DFT results

Q: What does a collision-limit estimate on PBE0-D3(BJ) give for the gas-phase reaction AlCl2(dmp) → AlCl2 + dmp (dmp: 3-dimethylaminopropyl) (remark: not checked against measurements)?
A: The log₁₀ of the upper-bound high-pressure-limit rate coefficient in s⁻¹ at 200 °C is -28.3, the log₁₀ of the upper-bound high-pressure-limit rate coefficient in s⁻¹ at 300 °C is -19.7 and the log₁₀ of the upper-bound high-pressure-limit rate coefficient in s⁻¹ at 400 °C is -13.7.

Task: estimate the rev-vdW-DF2//r²SCAN+rVV10 result for the etch step (*Si)2(*SiH)SiH + HCl(g) → (*Si)2(*SiH)SiCl + H2(g) (HCl replacing H) on (2×1)-reconstructed Si(100) carrying one H on every dimer atom (1.18 nm² cell) (remark: not checked against measurements).
Answer: adsorption energy before reaction (negative if bound) -0.17 eV, ΔE_rxn (separated reactants → separated products) -0.85 eV, final-state energy before desorption, relative to the separated reactants -0.90 eV and E_des(product) 0.05 eV

Q: What does HSE06 on r²SCAN geometries give for an H atom (neighbours Zn at 1.69 Å (which has 3 O), In at 2.08 Å (4 O), In at 2.15 Å (4 O); nearest O at 2.64 and 2.70 Å) at an O vacancy holding one H (charge +1; as H on metal; the missing O was bonded to 2 In and 2 Zn; nearest metals Zn at 1.9 Å, In at 2.0 Å, In at 2.2 Å, Zn at 2.4 Å and Zn at 3.0 Å) in amorphous multicomponent oxide with In, Ga and Zn cations in a mole ratio of 5:1:6 (remark: such values missed their lab check, which had only other elements; a learned potential made the glass)?
A: The ²H quadrupole coupling constant C_Q is 0.044 MHz and the EFG tensor asymmetry is 0.41.

Task: estimate the LDA result for polar orthorhombic (Pca21) HfO2 with Y on 3.12% of the cation sites and Ta on 3.12% of the cation sites (stress-free, one quasi-random Hf30YTaO64 cell, uniform polarization reversal through the tetragonal structure) (remark: not checked against measurements).
Answer: energy barrier for polarization reversal 71.9 meV per formula unit, ΔE between final and initial polarization states, E_final − E_initial, with dopants kept on their original sites -1.5 meV per formula unit and half the switched polarization along c 56.6 μC cm⁻²

Q: What does r²SCAN+rVV10 give for a single Mo adatom on two layers of pseudomorphic Zn on Cu(111) (remark: this method missed its lab check on metal adatoms; probably depends on the cell's size; functionals disagree on its spin; the added element's arrangement is assumed; one such structure, met by chance)?
A: The E_ads (free-atom reference) after it has entered or rearranged the surface is -2.012 eV.

Q: What does scalar-relativistic r²SCAN give for an isolated neutral S–Re atom pair (lowest electronic state found, spin-unrestricted)?
A: The mean-square total spin ⟨S²⟩ at a distance of 0.6 Å is 3.75, the mean-square total spin ⟨S²⟩ at a distance of 0.7 Å is 3.76, the mean-square total spin ⟨S²⟩ at a distance of 0.8 Å is 3.76, the mean-square total spin ⟨S²⟩ at a distance of 0.9 Å is 0.76, the mean-square total spin ⟨S²⟩ at a distance of 1 Å is 0.77 and the mean-square total spin ⟨S²⟩ at a distance of 1.1 Å is 0.75.

Q: What does r²SCAN give for amorphous Ti38B25N37 (without spin, neighbours within 0.45 Å of the summed covalent radii) (remark: a learned potential made the glass)?
A: The average number of B neighbors around B is 1.42, the average coordination number of B by N is 1.22, the average coordination number of B by Ti is 4.91, the average coordination number of N by B is 0.81, the average coordination number of N by Ti is 4.15 and the average coordination number of Ti by B is 3.27.

Q: What does RPBE//r²SCAN+rVV10 give for the etch step NF3(g) → F (on 3 Ag) + NF2 (near the surface, with no covalent bond to it) (NF3 breaking its N-F bond) on bare Ag(111) (1.15 nm² cell) (remark: not checked against measurements)?
A: The adsorption energy before reaction (negative if bound) is 0.16 eV.

Task: estimate the rev-vdW-DF2 result for cyclo[C(CH₂CH₃)CCHCHCH]* on Ru(101̄5).
Answer: d_min(C–Ru), adsorbate C to surface Ru 2.03 angstrom and longest intra-adsorbate C-C bond length 1.52 angstrom

Task: estimate the r²SCAN+rVV10//rev-vdW-DF2 result for the reaction Al(C2H5)(Cp)* → Al(Cp)* + C2H5* on Al-terminated γ-TiAl(110) (remark: this method puts whole depositions too far uphill; the slab's lower magnetic state isn't used).
Answer: Δ_rE for separately adsorbed species -0.03 eV

Task: estimate the r²SCAN + spin-orbit coupling result for ZrBi in Cmcm (r2SCAN structure, axes a < b < c).
Answer: ρλ along the a axis at constant λ 29.6 ×10⁻¹⁶ Ω m², ρλ along the b axis at constant λ 46.0 ×10⁻¹⁶ Ω m², product of bulk resistivity and electron mean free path for current along c, with constant mean free path 41.7 ×10⁻¹⁶ Ω m² and ρλ product (constant mean free path, from the direction-averaged conductivity) 37.8 ×10⁻¹⁶ Ω m²

Task: estimate the r²SCAN-D4//ωB97X-D3(BJ) result for gaseous TaCl4(O2CH) (name: tetrachloro(formato)tantalum) (remark: not checked against measurements).
Answer: VIE 10.51 eV, adiabatic ionisation potential (AIP) 10.06 eV, vertical EA 2.06 eV, EA_ad 2.31 eV and anion VDE 2.56 eV

Task: estimate the r²SCAN result for Zn on Al's site next to a vacancy of N in wurtzite AlN in P63mc (charge 0, atom: Zn with 3 N at 2.02 Å, part of the defect) (remark: the vacancy's electrons may be shared out unevenly).
Answer: Zn Bader charge q (ground state) 0.78 e

Q: What does r²SCAN give for Ge incorporated on the Se sublattice in ZnSe (remark: the spin is unsure)?
A: The N_unpaired (q = +2) is 0.0, the N_unpaired (q = -1) is 1 and the N_unpaired (q = -2) is 0.0.

Task: estimate the HSE06 ΔSCF result for a C atom (bonded to 1 O at 1.57 Å and 3 Si at 1.92 to 2.00 Å; 2.0 Å from the defect's centre; 0.8 Å into the 4H-SiC from the interface at the C face (000-1) of 4H-SiC) at interstitial H (charge +1; 0.8 Å into the amorphous SiO2 from the interface at the C face (000-1) of 4H-SiC) in a stack of nitrided SiO₂ layer on the basal faces of 4H-SiC (remark: atoms' shifts narrowly missed their lab check; one small model of the interface).
Answer: ΔBE(C 1s) vs. the interior average of defect-free 4H-SiC 3.41 eV

Q: What does LAK with a full core hole on r²SCAN geometries give for an O atom (neighbours Ga at 1.84 Å (which has 4 O), Zn at 2.01 Å (4 O), In at 2.10 Å (5 O); 2.46 Å from the defect) at an O vacancy (charge +2; the missing O was bonded to 2 In and 1 Zn; nearest metals In at 2.2 Å, Zn at 2.4 Å, In at 2.4 Å, In at 3.1 Å and Zn at 3.2 Å) in amorphous multicomponent oxide with In, Ga and Zn cations in a mole ratio of 2:1:1 (1 eV broadening, energy scale calibrated to ZnO's measured peak) (remark: such values missed their lab check; a learned potential made the glass)?
A: The O K-edge XANES onset energy at σ = 0.25 Mb is 531.60 eV, the centroid energy of the O K-edge absorption spectrum between 528 and 548 eV is 538.18 eV, the energy of the 1st of 3 peaks in the oxygen K-edge X-ray absorption spectrum is 535.2 eV, the position of the 2nd of 3 oxygen K-edge absorption peaks is 540.3 eV and the E_peak (O K-edge absorption, peak 3 of 3) is 543.6 eV.

Task: estimate the HSE06 ΔSCF on r²SCAN+rVV10 geometries result for a C atom (bonded to 3 C; one of 2 alike) of gaseous 2,3-dimethyl-1,3-butadiene (dmbd) (isolated molecule).
Answer: C 1s core ionization energy (vacuum-level reference, calibrated using one measured peak) 290.72 eV and C 1s BE shift from C with 4 bonded H neighbors in CH₄ vapor -0.12 eV

Q: What does GGA-PBEsol give for cation-codoped polar orthorhombic Hf₀.₅Zr₀.₅O₂ containing Sc (3.12% of cation sites) and Ta (3.12% of cation sites) (stress-free, one quasi-random Hf15Zr15ScTaO64 cell) (remark: not checked against measurements)?
A: The a-axis length is 5.237 angstrom, the b is 5.028 angstrom and the unit-cell parameter c is 5.051 angstrom.

Task: estimate the r²SCAN+rVV10 result for the vacancy left by removing a top Pd atom (originally bonded to 4 Cl) and 2 Cl on α-PdCl2(110) (1.55 nm² cell) (remark: not checked against measurements).
Answer: change in energy once the other metal atoms can change sites -1.26 eV

Q: What does PBE0-D3(BJ) give for the gas-phase reaction Hf(NHMe)4 → HfH(NHMe)3 + HN=CH2?
A: The absolute value of the TS imaginary frequency is 74 1/cm, the R_TS(C-H) for bond breaking is 2.122 angstrom, the R_TS(Hf-N) for bond breaking is 2.485 angstrom and the forming Hf-H bond length in the transition state is 1.921 angstrom.

Task: estimate the r²SCAN+rVV10 result for the reaction Si-O + H2O → Si-OH + H-O of one molecule with one Si-O bond in amorphous HfSiO4 (at one 1.62 Å bond picked as typical, with the attacked Si bonded to 4 O, and the leaving O to 2 Si at an angle of 133° to the bond) (remark: not checked against measurements; a learned potential made the glass; the search is unsure in glasses with a metal).
Answer: energy of the molecular precursor state relative to the gas-phase molecule plus the empty glass -0.46 eV

Task: estimate the r²SCAN on r²SCAN+rVV10 geometries result for one H2O molecule in SiO₂ in a low-density amorphous state (at one cell's bottleneck, in a ring of 9 Si and 9 O atoms, centred 2.33 Å from the nearest atom of the undisturbed glass, closest contact H to O 1.86 Å) (remark: not checked against measurements; the glass is a bond-switching model).
Answer: permeation barrier (highest point on the lowest-barrier path through the glass, relative to the free gas) 0.17 eV and E_a for diffusion (highest transition state on the easiest route through the glass vs. the most stable site) 0.45 eV

Q: What does RPBE on rescaled rev-vdW-DF2 geometries give for one gallium atom incorporated on the tantalum sublattice of TaSi₂ at 4.2 Å below the silicon-terminated (101̄2) face (remark: the same calculation in rev-vdW-DF2 missed its lab check on pure metals)?
A: The substitution energy of Ga for Ta (Ga referenced to gas-phase GaH₃ minus 3/2 H₂, Ta to solid Ta) is 2.70 eV.

Task: estimate the PBEsol on r²SCAN geometries result for the recoil ejection of F from the surface of fluorinated α-Al2O3(1-102), with 8.2 terminal F and 8.2 bridging F per nm² (kick along the outward normal to the F atom, which has 1 F-Al bond to the surface and lies 0.01 Å below the highest atom, 1.22 nm² cell at 0 K) (remark: not checked against measurements).
Answer: ΔE for removal of neutral F to infinity (all atoms frozen) 7.15 eV